monocation [Au(C2O4)(H2O)2]⁺ in water solution, square planar, singlet, ligand bound by 2 carboxyl O; ligand, in any protonation state: oxalate by ωB97M-V/SMD//B3LYP-D4 with no outer waters → ligand carboxyl O–Au Wiberg bond order 0.49, Au–OH2 Wiberg bond index 0.32